Calculated properties

Pt2AgGa2 (space group P-3m1, trigonal), using the Pt2ZnGa2 cell parameters; HISS; calculated band gap: 0.00 eV
ZrS2 (space group P6_3mc, hexagonal), under uniaxial strain of +3% in the [11-20] direction; HSE06+D3; calculated band gap: 1.91 eV [experimental value: unstrained ZrS2 (phase not stated): band gap 1.68 eV (indirect)]
CuPtSb (space group F-43m, cubic); DFT (r2SCAN); calculated band gap: 0.00 eV
YIrCoSi2 (space group I-4m2, tetragonal), using the CaIrCoSi2 cell parameters; LAK; calculated band gap: 0.00 eV